DFT results

[RPBE//rev-vdW-DF2] HCHO* → CH2* + O* on Co/Si-terminated CoSi2(110) (remark: not checked against measurements): reaction energy with each species adsorbed separately = -1.25 eV